Simulation summary

- gas-phase reaction e + SbHBr<sub>2</sub> → SbBr<sub>2</sub> + H⁺ + 2e: B2GP-PLYP-D3(BJ)//ωB97X-D3(BJ) (remark: not checked against measurements) 0 K thermochemical threshold energy 16.05 eV
- the gas-phase dissociative ionization e⁻ + SiHFCl2 → SiHCl2 + F⁺ + 2 e⁻: ωB97M-V//ωB97X-D3(BJ) (remark: not checked against measurements) 0 K thermochemical threshold energy 24.09 eV
- the gas-phase ion-pair formation e⁻ + NsBu2 → CH3CH2CHNCH(CH3)CH2CH3⁺ + CH3⁻ + e⁻, parent molecule: di-sec-butylaminyl radical: CCSD(T)//ωB97X-D3(BJ) (remark: not checked against measurements) 0 K thermochemical threshold energy 9.19 eV
- reaction RhCl(CO)<sub>3</sub>(g) + e⁻ → Rh(CO)<sub>3</sub>⁺(g) + Cl⁻(g) + e⁻: ωB97M-V//ωB97X-D3(BJ) (remark: not checked against measurements) 0 K thermochemical threshold energy 7.39 eV